First-principles data

NH₃* → NH₂* + H* on ethylbenzene-precovered Ru(0001) (1.3 molecules/nm²) (1.59 nm² cell, PhEt: ethylbenzene) was studied in r²SCAN+rVV10//rev-vdW-DF2 (remark: the same calculation in rev-vdW-DF2 missed its lab check on clean surfaces' barriers), where its activation energy from the adsorbed reactant equals 1.40 eV, its E_a of the reverse step, with the products adsorbed apart as the reference equals 1.61 eV and its transition-state energy referenced to the vapor-phase reactant equals 0.30 eV.
Within optB88-vdW//rev-vdW-DF2, breakdown of Mo(C₂H₅)I₃ already adsorbed on molybdenum (110) into MoI₃* and C₂H₅* (remark: the same calculation in rev-vdW-DF2 missed its lab check; the barrier may be too low, as DFT didn't follow the whole path) is found to have an activation energy from the adsorbed reactant of 0.32 eV.
Within rev-vdW-DF2, dissociation of adsorbed CCCC into 2 adsorbed C2 on Rh(211) (remark: this method missed its lab check) is found to have an activation energy from the adsorbed reactant of 0.73 eV.
Within rev-vdW-DF2, the bond scission of adsorbed CH₂NH₂ that gives CHNH₂* and H* on iridium (111) (remark: this method missed its lab check) is found to have an activation energy from the adsorbed reactant of 0.51 eV.
Within optB88-vdW//rev-vdW-DF2, the surface dissociation step CHNH₂* + * → CNH₂* + H* on N/Ti-terminated TiN(100) (remark: the same calculation in rev-vdW-DF2 missed its lab check) is found to have an activation energy from the adsorbed reactant of 1.32 eV.